Simulation summary

Within r2SCAN, the (106) surface of W3MoAl4B4 (space group Amm2) is found to have a surface formation energy of 2.5 J m⁻².

orthorhombic MgLi3GeP3 (space group #20) (treated as non-magnetic) was studied in r2SCAN, where its crystallographic density Dx equals 2.38 g cm⁻³ and its E_coh equals 3.17 eV atom⁻¹.

orthorhombic GeSiO4 (space group #65) (temperature: 300) was studied in Boltzmann equation in r2SCAN, where its average lattice thermal conductivity at room temperature from the Boltzmann transport equation with r2SCAN equals 52.59 W m⁻¹ K⁻¹, its smallest principal value of the lattice thermal conductivity tensor at room temperature calculated with the r²SCAN functional equals 40.9 W m⁻¹ K⁻¹, its ratio of κL in the most conductive direction to that in the least conductive at room temperature (Boltzmann transport, r²SCAN) equals 1.68, its mean fractional phonon linewidth at room temperature from r²SCAN Boltzmann transport calculations equals 0.70 % and its fractional contribution of intermode tunnelling to κph at room temperature from the phonon Boltzmann equation in r2SCAN equals 0.70 %.

rhombohedral Sr6HoScB6O18 (space group #148) was studied in r2SCAN, where its crystallographic density Dx equals 4.52 g cm⁻³ and its formation energy with respect to competing phases equals -8 meV per atom.